Calculated properties

Crystal & Symmetry & System & Theory & Remark & Result \\
\hline
Y6In2C & Fm-3m & (111) surface, 5.6 Å film & DFT-r2SCAN & - & electron work function 3.69 eV \\
tetragonal W$_{2}$B & I4/mcm & Ga at the W position, 1 of 16 replaced & MACE-MPA-0 (machine-learned potential) & - & energy of substitution 1.02 eV \\
tetragonal Ti$_{2}$NiPtAl$_{10}$ & I4/mmm & - & DFT-r2SCAN & - & heat of formation -0.52 eV per atom \\
TiRh2Al3 & P4/mmm & (110) surface, 4.2 Å film & DFT-r2SCAN & - & surface energy per unit area 1.95 J/m2 \\
orthorhombic AlGaO$_{2}$ & Imm2 & - & DFT-PBEsol & - & ρ 4.037 g/cm^3; mean nearest-neighbour (NN) spacing 1.930 Å; average distance from Ga to its 4 nearest neighbors 2.055 Å; average distance from Al to its 4 nearest neighbors 1.892 Å \\
WSi2C3 & Imm2 & - & r2SCAN+SOC & - & atomic volume 11.2 Å³/atom \\
hexagonal MgYCu & P-62m & - & LAK & doubtful: it includes the strain energy of another functional's geometry & heat of formation -0.21 eV per atom \\
rhombohedral Mg$_{2}$Hf$_{2}$Pt$_{3}$ & R3m & neutral vacant Pt site (site 1 of 3), relative to the pure elements, supercell of 28 atoms & PET-OMAD-S (machine-learned potential) & - & defect formation enthalpy ΔH$_{f}$ 3.49 eV \\
Ca2ZnNAs & P21/m & (010) surface, 3.8 Å film & DFT-r2SCAN & - & EA 2.07 eV \\
(001) cubic SrPo surface & Fm-3m & 6.8 Å thin film & DFT-HSE06 & - & ionization energy 4.99 eV \\
(0001) trigonal Ta$_{3}$W$_{4}$Mo$_{2}$ surface & P-3m1 & 16.5 Å thin film & DFT-PBEsol & - & surface energy per unit area 3.57 J/m2 \\
HfSc2MnRu2 & I4/mmm & - & DFT-PBEsol & - & atomic volume 16.1 Å³/atom \\
(101) tetragonal Zr$_{2}$Ta$_{2}$Rh surface & I4/mmm & 6.5 Å thin film & DFT-PBEsol & - & surface energy per unit area 2.40 J/m2 \\
(010) monoclinic InGa$_{4}$AlSb$_{6}$ surface & Cm & 6.5 Å thin film & r2SCAN+D4 & - & ionization energy 5.22 eV \\
orthorhombic WMoSSe$_{3}$ & Pmc2$_{1}$ & nanosheet, 2 monolayers & HSE06+D3 & - & calculated E$_{g}$ (direct) 1.882 eV \\
monoclinic Ir$_{3}$PtNi$_{4}$Si$_{8}$ & Pm & neutral vacant Ni site (site 4 of 4), relative to the pure elements, supercell of 32 atoms & DFT-PBEsol & - & defect formation enthalpy ΔH$_{f}$ 2.02 eV \\